Task: estimate the MS0 result for a neutral Cd vacancy (site 1 of 4) in Cd2ZnSSe2 [Pm] (48-atom cell) (remark: doubtful: the moment doesn't fit the electron count, so bands are partly filled on this k-mesh).
Answer: calculated max. energy gap near EF 1.095 eV and calculated HOMO-LUMO energy gap ΔEHL 0.000 eV

Q: What does LDA give for In₂CdGeN₄ [I-42m]?
A: The calculated HOMO-LUMO energy gap ΔEHL is 0.191 eV.

Q: What does r²SCAN give for lead at the aluminum position (Pb_Al) (site 3 of 3) in Al₂Ti [Cmmm] (substituted fraction x = 1/24)?
A: The mean density of states in a window of roughly ±0.4 eV centred on EF is 0.435 states/eV per atom.

Q: What does LDA give for Al₂Ni₂PtRu [P4mm]?
A: The calculated Eg is 0.00 eV.

Q: What does WC give for the (1 0 0) facet of NiFeCaAs₂ [I-4m2] (6.0 Å thin film) (remark: not the ground state)?
A: The magnetic moment is 0.48 μ_B/atom.

Task: estimate the HSE06 result for a (101) slab of PtSi (≈8 Å thick, Pt → Pd substitution at the outermost Pt sites).
Answer: mean density of states in a window of roughly ±0.2 eV centred on EF 0.348 states/eV per atom

Task: estimate the r2SCAN+SOC result for the (1 0 0) facet of FeMnCaGe₂ [I-4m2] (3.9 Å thin film).
Answer: magnetic moment 1.01 μ_B/atom

Task: estimate the HSE06 result for silver at the bismuth position (Ag_Bi) in BiZnTi₆ [P-6m2] (substituted fraction x = 1/6).
Answer: mean density of states in a window of roughly ±0.4 eV centred on EF 0.614 states/eV per atom

Q: What does HSE12s give for the (1 0 1) facet of Ta₃B₂ [P4/mbm] (8.7 Å thin film) (remark: doubtful: it includes the strain energy of another functional's geometry)?
A: The surface energy γ is 4.05 J/m2.

Task: estimate the r²SCAN result for gallium at the germanium position (Ga_Ge) (site 5 of 5) in Sn₃Ge₅SeTe₇ [P1] (substituted fraction x = 1/10).
Answer: a-axis length 4.236 Å, b-axis length 7.846 Å, c-axis lattice parameter 14.18 Å, average bond length at the dopant site (6 nearest neighbors) 3.062 Å and relative change in mean atomic volume -1.225 %

Task: estimate the HSE06 result for tin at the silicon position (Sn_Si) in Pd₆Ca₂Si [R-3m] (substituted fraction x = 1/4).
Answer: mean density of states in a window of roughly ±0.4 eV centred on EF 0.195 states/eV per atom

Q: What does WC give for the (11-20) facet of Sn₃Ag₂Au₃ [P6₃/mcm] (8.2 Å thin film) (remark: doubtful: the cells may differ in a second way, such as a distortion that only some of them made, so their differences needn't come from the stated change)?
A: The mean density of states in a window of roughly ±0.2 eV centred on EF is 0.329 states/eV per atom.

Task: estimate the PET-MAD-S 1.6 (machine-learned potential) result for PtRuP [F-43m].
Answer: formation energy from the elements -0.52 eV atom⁻¹

Task: estimate the PBEsol result for Sr3In2Sn2 [Immm].
Answer: bulk modulus B0 36 GPa

Q: What does r²SCAN give for a neutral germanium monovacancy (V_Ge) (site 9 of 11) in SnGe₁₁Si₂ [Cm] (42-atom supercell)?
A: The average nearest-neighbor outward relaxation at the defect site is -0.320 Å and the maximum atomic displacement in the host lattice is 0.514 Å.

Q: What does vdW-DF give for GeS2 [P42/nmc]?
A: The mh* (harmonic average over directions) is 1.310 m_e, the VRH shear modulus G is 15.67 GPa, the E_VRH is 39.60 GPa, the elastic stiffness c11 is 118.8 GPa, the elastic stiffness c12 is -0.52 GPa and the elastic stiffness c13 is 11.51 GPa.
In the lab, GeS2 (amorphous) shows a shear modulus of 6.06 GPa (glass, listed for glass transition range) and a Young's modulus of 20 GPa.

Q: What does HSE06 give for a neutral zirconium monovacancy (V_Zr) (site 3 of 8) in Zr₇As₄ [P-1] (supercell of 44 atoms, under zirconium-rich conditions) (remark: doubtful: it includes the strain energy of another functional's geometry)?
A: The formation energy is 2.67 eV.

Task: estimate the HSE12s result for a neutral Cd-on-Zn antisite (next to 4 Se) in Cd4Zn2Se5Te [P3m1] (36-atom cell).
Answer: calculated max. energy gap near EF 0.828 eV and calculated HOMO-LUMO energy gap ΔEHL 0.828 eV

Q: What does r2SCAN+rVV10 give for a neutral Mg-on-Co antisite (4-fold site) in MgCo6SbAs3 [P-6m2] (33-atom cell, from the pure elements) (remark: doubtful: it includes the strain energy of another functional's geometry)?
A: The formation energy is 0.72 eV.

Task: estimate the HSE06 result for Ca₂Sr₂SO₃ [Imm2].
Answer: V/N 18.3 A^3/atom

Task: estimate the WC result for a (001) slab of CuAg₄ (≈9-Å-thick layer, film plane {111} in the underlying cubic frame, outermost Ag exchanged for Li).
Answer: calculated Eg 0.00 eV

Task: estimate the r²SCAN result for SnScZr₅Mg [Amm2].
Answer: formation energy from the elements -0.20 eV atom⁻¹

Task: estimate the PET-OMAD-S (machine-learned potential) result for lithium at the copper position (Li_Cu) (next to 2 Ag and 10 Cu) in Cu₅Ag₂Ni [Pmmm] (substituted fraction x = 1/20).
Answer: substitution energy E_sub -0.29 eV

Task: estimate the HSE06 result for KCsPH [P3m1].
Answer: calculated Eg 1.67 eV